According to PBEsol, MgSiF₆ (Fm3̄m) has a polycrystalline shear modulus in the Voigt-Reuss-Hill approximation of 48.20 GPa, a Hill-averaged Young's modulus of 122.3 GPa, a C11 of 211.4 GPa, a C12 of 26.69 GPa and a C44 of 30.21 GPa.

At the r2SCAN level, BaSr₂Ga (P4/mmm) shows an electronic density of states near the Fermi level (within about 0.2 eV) of 1.175 states/eV per atom, an average electron speed at the Fermi level of 2.902 10⁵ m/s, a Drude plasma energy ħω_p averaged over directions of 3.164 eV, an intraband plasma frequency ωp (E ∥ ab) of 3.265 eV, an intraband plasma frequency ωp (E ∥ c) of 2.950 eV and a mean ρ0 × λ over crystal directions of 19.51 10⁻¹⁶ Ω m².

At the HISS level, Nb₄Mn (I4/m) (under biaxial strain of +3% in the (001) plane) shows an electronic density of states near the Fermi level (within about 0.2 eV) of 0.647 states/eV per atom, a total energy per atom referenced to zero strain of 24.23 meV/atom and an average of the two in-plane principal stresses (tension taken as positive) of 7.989 GPa.

At the r2SCAN+SOC level, In₂AsN (P4/mmm) (pressure: 2 GPa) shows a volume per atom of 17.8 A^3/atom.